Computed values

formula	case	functional	remark	log10(kd/s⁻¹) for desorption at 200 °C	log10(kd/s⁻¹) for desorption at 300 °C	log10(kd/s⁻¹) for desorption at 400 °C
Cu(hfac)2 adsorbed on Al/Cu-terminated η2-CuAl(001) (axes b < c < a)	hfac: hexafluoroacetylacetonate	detailed balance with unit sticking on r2SCAN+rVV10//rev-vdW-DF2	the same calculation in rev-vdW-DF2 missed its lab check on binding energies	-38.3	-28.3	-21.3